With harmonic transition-state theory on rev-vdW-DF2, we obtain for the reaction TaCl* + H* → Ta* + HCl* on Al-terminated Al3Ta(110) (remark: this method missed its lab check on barriers) a log10 of the backward rate constant in site⁻¹ s⁻¹ at 300 °C and unit coverages of 12.1.